| formula | symmetry | case | theory | remark | result |
|---|---|---|---|---|---|
| H3O⁺-mediated Ti–O bond hydrolysis in Ti(OH)3–OTi(OH)3 (TiO2 cluster model) in aqueous solution | - | 1 M etchant, +2 explicit H2O, hydrolytic cleavage | PBE0-D3(BJ)/SMD//B3LYP-D4 | this method missed its lab check; the change with temperature is unreliable; the metal has fewer neighbors than in many solids, so may react far more easily than its film; the metal may hold too few waters; ωB97M-V's barriers on metals are below measured ones; forms with a further bridge, which can be much lower, were left out | log10 of the Eyring rate constant per bond (s⁻¹) at 80 °C and 1 M etchant 7.2; log10 of the Eyring rate constant per bond (s⁻¹) at 160 °C and 1 M etchant 7.4 |
| wurtzite AlN | - | H interstitial defect next to a Ti-on-Al substitution, charge -1, spin 1/2, about Cs symmetry, nucleus: Al with 4 N at 1.86 to 1.90 Å, 3.13 Å from the atom with the most spin | hybrid DFT (HSE06) | the isotropic part lacks core polarization | isotropic component of the aluminum-27 hyperfine interaction 17.9 MHz; ²⁷Al anisotropic hyperfine constant b (A∥ = a + 2b) 0.69 MHz |
| ZrHfO4 | #7 | Ta-on-Hf substitution next to a La-on-Zr substitution, polar orthorhombic phase, Hf and Zr in alternate (001) planes, charge -1, spin 1/2, about C1 symmetry, nucleus: Ta with 7 O at 1.93 to 2.30 Å, part of the defect and with the most spin | hybrid DFT (HSE06) | transition-metal guests' couplings missed their lab check; the orbital term is left out, and may be large; the isotropic part lacks core polarization; in a test radical the isotropic part was over 25% off the all-electron value | axial component b of the ¹⁸¹Ta hyperfine tensor (A∥ = A_iso + 2b) -73.6 MHz |
| transition state for N diffusion into Co/Si-terminated CoSi(100) | - | 1.3 N atoms per nm², between the lowest-energy surface and subsurface (depth ≤ 2.15 Å) sites | rev-vdW-DF2 | - | lower of the two N vibrational frequencies perpendicular to the path (host atoms fixed) 556 1/cm; frozen-host vibration frequency of the nitrogen atom for the harder of its two modes transverse to the path 727 1/cm |